Computed values

At the HISS level, a Ge2O≡Si• center near the interface of HfO2/SiO2 with Si0.75Ge0.25(001) coherently strained to Si (0.4 Å into the Si0.75Ge0.25 from interface 4, the lower (001) face of Si0.75Ge0.25 against SiO2, total charge 0, reaction: Si-H + H2O → Si-OH + H2) (remark: one path at one site in one model; the products have a lower arrangement; not checked against measurements) shows an energy of the final state relative to the neutral passivated site alone and H2O in the gas of -0.25 eV.

According to HISS, a Si dangling bond (three O back bonds) near the SiO2/Si(001) interface (model 2) (2.6 Å into the amorphous SiO2 from interface 1, total charge 0, reaction: Si-H + H2O → Si-OH + H2) (remark: one path at one site in one model; the products have a lower arrangement; not checked against measurements) has an energy of the final state relative to the neutral passivated site alone and H2O in the gas of -0.91 eV.